First-principles data

compound; space group; system; method; remark; result
Mo2W2Te5SSe2; Cm, monoclinic; -; PBEsol0; -; "calculated widest band gap in the vicinity of the Fermi level 1.827 eV; calculated ε(lowest unoccupied) − ε(highest occupied) 1.827 eV"
Bi4AsTe4Cl; C2/m, monoclinic; -; PET-OMat-S+D3(BJ) (machine-learned potential); -; V/N 31 Å^3/atom
Co2Ag2Si3Ge; Pm; -; PET-OMat-S (machine-learned potential); -; V/N 15 Å^3/atom
ReSnS4; P-6m2, hexagonal; chlorine-on-sulfur substitution (Cl_S) (next to 3 Re), 1/16 substitution; DFT-LDA; -; density of states within about 0.4 eV of the Fermi energy 0.476 states/eV per atom
Ge7Sn; Pmn21, orthorhombic; neutral germanium monovacancy (V_Ge) (site 1 of 7), 32-site supercell, μ_Ge at the Ge-rich limit; GGA-PBEsol; doubtful; formation energy E_f 1.5 eV
Ge7C; P-43m, cubic; -; GFN1-xTB (tight binding); -; V/N 21 Å^3/atom
Al3Ga5As8; P3m1, trigonal; neutral gallium monovacancy (V_Ga) (site 3 of 5), calculated in a cell of 48 atoms; PBE+D3; doubtful: the moment doesn't fit the electron count, so bands are partly filled on this k-mesh; "net μ_spin per cell 0.599 Bohr magnetons; largest on-site spin moment 0.132 Bohr magnetons"
aktashite (Hg3Cu6As4S12); -; neutral arsenic monovacancy (V_As) (site 2 of 2), supercell size: 25 atoms, reference: pure elements; SevenNet-l3i5 (machine-learned potential); -; formation energy E_f 1.4 eV
Cu2NI; C2, monoclinic; (100)-oriented surface, 4.7 Å slab; GGA-PBEsol; -; ionization potential (IP) 5.4 eV
Cu2BaAs2; I4/mmm, tetragonal; (100)-oriented surface, 6.3 Å slab; rev-vdW-DF2; -; density of states within about 0.2 eV of the Fermi energy 0.522 states/eV per atom
GdN; Fm-3m; (001) surface, 12.2 Å film; DFT-LDA; -; largest on-site spin moment 6.810 Bohr magnetons
PbF2; -; (001)-cut slab, ~8 Å thick, outermost Pb replaced by Sr; DFT-LDA; -; ionization potential (IP) 6.6 eV